Calculated properties

With ωB97X-D3(BJ), we obtain for gaseous Sb4⁻ (doublet, anion of: tetraantimony) a lowest Sb Hirshfeld atomic charge of -0.33 e, a most positive Sb net atomic charge by Hirshfeld partitioning of -0.17 e, a lowest Hirshfeld atomic spin density among the Sb atoms of 0.01 and a max. Hirshfeld spin on any one Sb atom of 0.49.